compound & space group & case & theory & remark & formation energy [eV per atom] & experimental value \\
\hline
monoclinic TaVS$_{5}$ & P2/m, #10 & - & r2SCAN & doubtful: it includes the strain energy of another functional's geometry & -0.67 & - \\
rhombohedral InGaO$_{3}$ & R3, #146 & R3 ordering, 88% unlike pairs & SevenNet-l3i5+D3(BJ) (machine-learned potential) & - & -1.74 & - \\
SrNi2As2 & P4/nmm & - & PBEsol & doubtful: it includes the strain energy of another functional's geometry & -0.67 & - \\
orthorhombic Ga$_{3}$NPAs & Imm2, #44 & - & r2SCAN & - & -0.31 & - \\
orthorhombic MgFePd & Imma, #74 & - & PET-OMat-S (machine-learned potential) & - & -0.18 & - \\
trigonal HfW$_{5}$N$_{6}$ & P$\bar{3}$1m, #162 & - & PET-OMat-S (machine-learned potential) & - & -0.48 & - \\
B4N3As & Pmm2 & - & PBEsol & - & -0.50 & - \\
Y2GaN3 & I4/mmm & - & WC & - & -1.41 & - \\
monoclinic GeSiN$_{2}$O & Cc, #9 & - & SevenNet-l3i5 (machine-learned potential) & - & -1.11 & - \\
tetragonal CdHg$_{3}$I$_{8}$ & P$\bar{4}$2m, #111 & - & r²SCAN+D3(BJ) & doubtful: it includes the strain energy of another functional's geometry & -0.67 & - \\
ZrTiO4 & Pnc2 & - & LDA & doubtful: it includes the strain energy of another functional's geometry & -3.63 & ZrTiO4 (Pbcn): formation enthalpy -2024.1 kJ/mol (298 K) \\
hexagonal CdIn$_{2}$GeO$_{6}$ & P$\bar{6}$m2, #187 & - & r²SCAN+rVV10 & doubtful: it includes the strain energy of another functional's geometry & -1.56 & - \\
B2 TaMo & - & - & SevenNet-0 (machine-learned potential) & - & -0.30 & - \\
monoclinic TlNiFeF$_{6}$ & C2/c, #15 & - & PBE+U & - & -2.45 & - \\
BaLuO2I & Cmcm & - & r²SCAN+D3(BJ) & - & -3.08 & - \\
hexagonal diplatinum silicide & P6$_{3}$/mmc, #194 & - & LDA & doubtful: it includes the strain energy of another functional's geometry & -0.45 & Pt2Si (I4/mmm): formation enthalpy -213.4 kJ/mol \\
tetragonal YPt$_{2}$Sb$_{2}$ & I4/mmm, #139 & - & PBE & - & -0.56 & - \\
ordered GeS0.5Se0.5Te & C2/m, #12 & - & SevenNet-0 (machine-learned potential) & doubtful: it relaxed to a cell whose proportions differ from the given one's by over 8% & -0.14 & - \\
cubic Cs$_{2}$VPbCl$_{6}$ & Fm$\bar{3}$m, #225 & - & LAK & doubtful: it includes the strain energy of another functional's geometry & -2.00 & - \\
rhombohedral nickel dioxide & R$\bar{3}$m, #166 & - & PBE+D3(BJ) & - & -0.68 & - \\
monoclinic ZrWN & Cm, #8 & - & LDA & - & -1.06 & - \\
cubic ScPb$_{2}$BiS$_{6}$ & Fm$\bar{3}$m, #225 & - & PBEsol & - & -0.33 & - \\
cubic Mn$_{6}$FePd & Pm$\bar{3}$, #200 & - & PBE & not the ground state & 0.16 & - \\
hexagonal silicon carbide & P$\bar{6}$m2, #187 & - & PBEsol & - & 0.96 & SiC (3C, F-43m): formation enthalpy -64 kJ/mol \\